Calculated properties

According to r2SCAN-D4//ωB97X-D3(BJ), the gas-phase ion-pair formation e⁻ + ScOF → ScF⁺ + O⁻ + e⁻ (remark: not checked against measurements) has a minimum energy thermochemically required for the reaction at 0 K of 11.92 eV.

According to ωB97M-V//ωB97X-D3(BJ), the gas-phase dissociative ionization e⁻ + Hf(EtCp)(NMe2)3 → Hf(NMe2)3⁺ + EtCp + 2 e⁻ (remark: not checked against measurements) has a minimum energy thermochemically required for the reaction at 0 K of 9.68 eV.

According to PBE0-D3(BJ)//ωB97X-D3(BJ), the gas-phase ion-pair formation e⁻ + InH2(OSiMe3) → InH2⁺ + OSiMe3⁻ + e⁻ (remark: not checked against measurements) has a minimum energy thermochemically required for the reaction at 0 K of 7.91 eV.

At the ωB97M-V//ωB97X-D3(BJ) level, the gas-phase electron–CHFBr collision process yielding the CHBr⁺ fragment ion, a neutral F atom and 2 free electrons (remark: not checked against measurements) shows a minimum energy thermochemically required for the reaction at 0 K of 13.81 eV.

At the CCSD(T)//ωB97X-D3(BJ) level, the gas-phase dissociative electron attachment e⁻ + Rh(SiH3)(CO) → Rh(CO)⁻ + SiH3 (remark: not checked against measurements; some of this molecule's thresholds have a large triples correction) shows a minimum energy thermochemically required for the reaction at 0 K of 1.52 eV.

At the B2GP-PLYP-D3(BJ)//ωB97X-D3(BJ) level, the gas-phase dissociative ionization e⁻ + GaCl2(NEt2) → GaCl2⁺ + NEt2 + 2 e⁻ (remark: not checked against measurements) shows a minimum energy thermochemically required for the reaction at 0 K of 11.35 eV.

According to r2SCAN-D4//ωB97X-D3(BJ), the gas-phase dissociative ionization e⁻ + Ru(PhEt)(C4H6) → Ru(PhEt)⁺ + 1,3-C4H6 + 2 e⁻ (PhEt: ethylbenzene, ligand: butadiene) (remark: not checked against measurements) has a minimum energy thermochemically required for the reaction at 0 K of 9.80 eV.

At the CCSD(T)//ωB97X-D3(BJ) level, the MnO3 + Cl⁺ + 2e⁻ channel in the electron ionization of gas-phase MnO3Cl (remark: not checked against measurements; some of this molecule's thresholds have a large triples correction; spin-contaminated) shows a minimum energy thermochemically required for the reaction at 0 K of 15.96 eV.

At the ωB97M-V//ωB97X-D3(BJ) level, the dissociative attachment process e + AlF2(NH2) → F⁻ + AlF(NH2) in the gas phase (remark: not checked against measurements) shows a minimum energy thermochemically required for the reaction at 0 K of 3.49 eV.

At the r2SCAN-D4//ωB97X-D3(BJ) level, the gas-phase ion-pair formation e⁻ + SiF3(Me-amd) → SiF2(Me-amd)⁺ + F⁻ + e⁻ (Me-amd: N,N'-dimethylacetamidinato) (remark: not checked against measurements) shows a minimum energy thermochemically required for the reaction at 0 K of 8.43 eV.

At the PBE0-D3(BJ)//ωB97X-D3(BJ) level, the gas-phase dissociative electron attachment e⁻ + Cu(NHMe) → Cu⁻ + NHMe (remark: not checked against measurements) shows a minimum energy thermochemically required for the reaction at 0 K of 0.89 eV.

According to PBE0-D3(BJ)//ωB97X-D3(BJ), the reaction Rh(SiH3)(CO)(g) + e⁻ → Rh(CO)(g) + SiH3⁻(g) (remark: not checked against measurements) has a minimum energy thermochemically required for the reaction at 0 K of 1.50 eV.

At the CCSD(T)//ωB97X-D3(BJ) level, the gas-phase dissociative electron attachment e⁻ + Ni(PF3) → Ni + PF3⁻ (remark: not checked against measurements; some of this molecule's thresholds have a large triples correction) shows a minimum energy thermochemically required for the reaction at 0 K of 2.23 eV.

At the r2SCAN-D4//ωB97X-D3(BJ) level, the gas-phase dissociative ionization e⁻ + Mo(C2H4)(CO) → Mo(C2H4)⁺ + CO + 2 e⁻ (remark: not checked against measurements; a ground state's spin is unsure) shows a minimum energy thermochemically required for the reaction at 0 K of 8.14 eV.

At the PBE0-D3(BJ)//ωB97X-D3(BJ) level, the gas-phase dissociative electron attachment e⁻ + GeH3(SMe) → GeH2(SMe) + H⁻ (remark: not checked against measurements) shows a minimum energy thermochemically required for the reaction at 0 K of 2.69 eV.

At the r2SCAN-D4//ωB97X-D3(BJ) level, the gas-phase dissociative ionization e⁻ + CH2OMe → OCH3 + CH2⁺ + 2 e⁻ (parent molecule: methoxymethyl radical) (remark: not checked against measurements) shows a minimum energy thermochemically required for the reaction at 0 K of 14.50 eV.